Simulation summary

crystal & space group & system & method & remark & result & observed \\
\hline
trigonal GaPbTlF$_{6}$ & No. 143 & - & DFT-r2SCAN & - & stiffness matrix element C13 9.59 GPa; stiffness matrix element C33 15.33 GPa; stiffness matrix element C44 13.95 GPa; Poisson's ratio ν$_{H}$ in the Hill approximation 0.233; polycrystalline longitudinal sound velocity 2.301 km/s; polycrystalline transverse sound velocity 1.357 km/s & - \\
Pb4STe3 & C2/m & - & DFT-r2SCAN & without LO-TO splitting & ω$_{max}$(Γ) 155 cm⁻¹ & - \\
tetragonal Zn$_{2}$HgCdSe$_{4}$ & No. 111 & - & DFT-PBEsol & doubtful & direction-averaged lattice contribution to the thermal conductivity at 300 K 2.575 W m-1 K-1; lattice thermal conductivity perpendicular to the c axis at 300 K 2.706 W m-1 K-1; lattice contribution to the c-axis thermal conductivity at 300 K 2.311 W m-1 K-1; average κ$_{L}$ at 300 K (isotopically pure) 2.603 W m-1 K-1 & - \\
tetragonal Ga$_{2}$In$_{2}$P$_{3}$As & No. 115 & - & HSE12s & - & min. optical phonon freq. at Γ (imag. as negative) 55.94 cm⁻¹ & - \\
rhombohedral RuTi$_{2}$ZrN$_{4}$ & No. 160 & - & DFT-r2SCAN & - & V/N 10.2 A^3/atom & - \\
hexagonal AuScO$_{2}$ & No. 194 & - & r2SCAN+rVV10 & - & computed bandgap energy 2.21 eV & - \\
hexagonal SnTaSe$_{2}$ & No. 187 & - & MACE-MPA-0 (machine-learned potential) & - & compression modulus 59 GPa & - \\
tetragonal NbLu$_{2}$PO$_{8}$ & No. 111 & - & DFT-PBEsol & doubtful & hole effective mass m$_{h}$* harmonically averaged over directions 2.354 m₀ & - \\
cubic AgNa$_{3}$Br$_{3}$I & No. 221 & - & SG4 & - & mean high-frequency relative permittivity 3.872; directionally averaged long-wavelength refractive index 1.968; birefringence Δn (n$_{e}$ − n$_{o}$) 0.000 & - \\
tetragonal Al$_{5}$Rh$_{4}$Ru & No. 83 & - & mBEEF & - & electronic density of states near the Fermi level (within about 0.2 eV) 0.147 states/eV per atom & - \\
triclinic WScY$_{5}$O$_{12}$ & No. 1 & - & r2SCAN+rVV10 & - & Sc$_{6}$WO$_{12}$–Y$_{6}$WO$_{12}$ mixing energy (R$\bar{3}$ endmembers as reference) 5.779 meV/atom & - \\
orthorhombic W$_{3}$MoNb$_{6}$ & No. 38 & - & DFT-PBEsol & - & polycrystalline longitudinal sound velocity 5.201 km/s; polycrystalline transverse sound velocity 2.445 km/s; θ$_{D}$^el 321.0 K & - \\
monoclinic AlLiO8Se2 & #12 & - & DFT-PBEsol & - & min. optical phonon freq. at Γ (imag. as negative) 104.7 cm⁻¹; mean high-frequency relative permittivity 3.086; directionally averaged long-wavelength refractive index 1.757 & - \\
monoclinic Cd$_{2}$Sn$_{2}$Se$_{3}$Te & No. 6 & on the lattice of Zn2Cd2Se3Te & DFT-PBEsol & - & min. optical phonon freq. at Γ (imag. as negative) 21.11 cm⁻¹ & - \\
rhombohedral Al$_{5}$W & No. 155 & +3.6% uniaxial strain along [1-100], other dimensions held & DFT-HSE06 & - & computed bandgap energy 0.00 eV & - \\
trigonal PbCs$_{2}$F$_{6}$ & No. 164 & at 3 GPa & DFT-PBEsol & doubtful & birefringence Δn (n$_{e}$ − n$_{o}$) -0.026 & - \\
rhombohedral Ge$_{9}$Sn$_{5}$ & No. 160 & - & DFT-r2SCAN & without LO-TO splitting & ω$_{max}$(Γ) 275 cm⁻¹ & - \\
rhombohedral Al$_{3}$ZnLa$_{2}$ & No. 166 & on the lattice of Sc2ZnAl3 & DFT-PBEsol & - & electronic density of states near the Fermi level (within about 0.2 eV) 0.390 states/eV per atom & - \\
CdGaPSe & R3m & - & DFT-PBEsol & - & stiffness matrix element C13 41.64 GPa; stiffness matrix element C33 137.6 GPa; stiffness matrix element C44 25.29 GPa; Poisson's ratio ν$_{H}$ in the Hill approximation 0.303; polycrystalline longitudinal sound velocity 4.532 km/s; polycrystalline transverse sound velocity 2.408 km/s & - \\
LuZn & Pm-3m & on the lattice of ZrZn & DFT-PBEsol & - & electron-phonon resistivity at 300 K 40.8 μΩ-cm & - \\
monoclinic InAlAc$_{2}$Te$_{4}$ & No. 6 & - & TM & - & V/N 31.7 A^3/atom & - \\
trigonal Sn$_{2}$TiTe$_{6}$ & No. 162 & - & DFT (LDA) & doubtful: it relaxed to a cell whose proportions differ from the given one's by over 8%; without LO-TO splitting & ω$_{max}$(Γ) 225 cm⁻¹ & - \\
rhombohedral Ga$_{3}$InP$_{2}$As$_{2}$ & No. 160 & - & DFT-PBEsol & without LO-TO splitting & ω$_{max}$(Γ) 357 cm⁻¹ & - \\
Ge3Si5 & I-42m & - & DFT (LDA) & - & V/N 20.6 A^3/atom & - \\
zinc-blende CdSe & F-43m & -1.5% uniaxial strain along [110] & optB86b-vdW & - & computed lowest direct bandgap 0.385 eV & unstrained CdSe (zincblende, F-43m): band gap 1.68 eV (298 K) \\
orthorhombic Nb$_{2}$TaN$_{5}$ & No. 36 & - & HLE16 & doubtful & mean high-frequency relative permittivity 13.20; directionally averaged long-wavelength refractive index 3.634 & - \\
monoclinic Al$_{2}$S$_{2}$ClBr & No. 8 & +1.2% biaxial strain in the (010) plane & rVV10 & - & strain energy E$_{s}$ 0.582 meV/atom; average in-plane normal stress (+ tensile, − compressive) 0.384 GPa & - \\
MoSe2 & P42/mnm & - & WC & - & electronic density of states near the Fermi level (within about 0.2 eV) 0.660 states/eV per atom & - \\
La2Fe2O3S2 & I4/mmm & - & PBEsol+DMFT & - & max. long-lived d moment (PM state) 3.789 μB; max. d-shell μ$_{inst}$ 3.820 μB & - \\
monoclinic Ga$_{2}$Cu$_{2}$Se$_{3}$S & No. 5 & - & DFT-r2SCAN & - & polycrystalline transverse sound velocity 2.517 km/s; θ$_{D}$^el 303.6 K & - \\
CaZn3Te4 & Pm & - & DFT-r2SCAN & - & V/N 32.2 A^3/atom & - \\
monoclinic gallium monotelluride & No. 12 & +4.5% uniaxial strain along [010], other dimensions held & WC & - & computed bandgap energy 0.65 eV & unstrained GaTe (layered, C2/m): band gap 1.8 eV (0 K) \\